Simulation summary

Calculations on the (110) face of Cu2 Ga2 Se1 Te3 (space group C2, no. 5) with r2SCAN yield a surface energy of 0.41 J/m².
Calculations on the (112) face of Ge4 O10 Zr1 (space group P1̄, no. 2) with r2SCAN (remark: perhaps lowered by a distortion) yield a surface energy of 0.98 J/m².
Calculations on the (112̄2) face of Be2 Hf1 (space group P6/mmm, no. 191) with PBEsol yield a surface energy of 2.37 J/m².
With r2SCAN, we obtain for the (101̄1) face of Ga1 Mn6 Sn5 Zr1 (space group P6̄m2, no. 187) a surface energy of 1.04 J/m².
Calculations on the (103) face of Ag1 Ge1 In1 S4 (space group I4̄, no. 82) with r²SCAN+rVV10 yield a surface energy of 0.61 J/m².
With r²SCAN+rVV10, we obtain for the (0001) face of 2H-NbSe₂ a surface energy of 0.21 J/m².
Calculations on the (110) face of pyrochlore Lu₂Sn₂O₇ with r2SCAN yield a surface energy of 2.02 J/m².
Calculations on the (010) surface of GdNbO4 (space group C2/c) with r2SCAN yield a surface energy of 0.79 J/m².
Calculations on the (105) surface of Mn4RuAl5 (space group Pmmm) with r2SCAN yield a surface energy of 1.80 J/m².
Calculations on the (100) surface of orthorhombic CaZrO3 (space group Pnma) with r²SCAN+rVV10 yield a surface energy of 1.58 J/m².
Calculations on the (001) face of C1 Co1 La2 (space group Immm, no. 71) with r2SCAN yield a surface energy of 0.48 J/m².
Calculations on the (210) face of Ba5 Bi2 O2 (space group P4/mmm, no. 123) with r²SCAN+rVV10 yield a surface energy of 0.61 J/m².
With r2SCAN, we obtain for the (11-20) surface of MgZr5In3 (space group P63/mcm) a surface energy of 1.60 J/m².
Calculations on the (010) face of Ag2 As1 S2 (space group Pc, no. 7) with r²SCAN+rVV10 yield a surface energy of 0.42 J/m².
Calculations on the (021) face of O-phase Ti₂NbAl with r2SCAN yield a surface energy of 2.32 J/m².
Calculations on the (10-11) surface of Hf2TiN (space group P63/mmc) with r2SCAN yield a surface energy of 2.06 J/m².
Calculations on the (010) face of Nb1 O4 Ru1 (space group Cmmm, no. 65) with r2SCAN yield a surface energy of 0.88 J/m².
With r2SCAN, we obtain for the (101̄1) face of C2 Si1 Zr3 (space group P6₃/mmc, no. 194) a surface energy of 2.10 J/m².
Calculations on the (110) surface of MgGa2SiN4 (space group I-42m) with r²SCAN+rVV10 yield a surface energy of 2.36 J/m².
With r2SCAN, we obtain for the (120) face of Be1 Cd1 S2 (space group Pna2₁, no. 33) a surface energy of 0.50 J/m².
With r2SCAN, we obtain for the (101) face of Br4 Se1 Tl2 (space group I4/mmm, no. 139) a surface energy of 0.08 J/m².
Calculations on the (032) face of Hg5 Pb1 (space group Pmmn, no. 59) with PBEsol yield a surface energy of 0.35 J/m².
Calculations on the (101̄) face of Nb1 O4 Ta1 (space group P2₁, no. 4) with r2SCAN (remark: may be polar) yield a surface energy of 1.45 J/m².
Calculations on the (112̄3) face of Fe2 Ge3 (space group R3̄c, no. 167) with r2SCAN yield a surface energy of 0.94 J/m².
Calculations on the (301) face of As2 Ca1 Rh1 (space group Pnma, no. 62) with r²SCAN+rVV10 yield a surface energy of 1.04 J/m².
Calculations on the (010) face of Cu13 Ni3 (space group Amm2, no. 38) (spin-restricted) with r2SCAN yield a surface energy of 1.67 J/m².
Calculations on the (110) face of Ag2 Cu1 Sb1 Te4 (space group I4̄2m, no. 121) with r²SCAN+rVV10 yield a surface energy of 0.36 J/m².
With r2SCAN, we obtain for the (101̄3) face of Fe3 Ge2 Zr1 (space group P6₃/mmc, no. 194) a surface energy of 1.74 J/m².
Calculations on the (331̄) face of Cd2 Hg1 S3 (space group Cc, no. 9) with r2SCAN yield a surface energy of 0.39 J/m².
With r2SCAN, we obtain for the (11-21) surface of LaIrSn (space group P-62m) a surface energy of 1.05 J/m².
With r2SCAN, we obtain for the (121) surface of BeZnGe2As4 (space group I-4) a surface energy of 0.83 J/m².
Calculations on the (110) face of B1 S4 Y5 (space group I4/m, no. 87) with r2SCAN yield a surface energy of 0.92 J/m².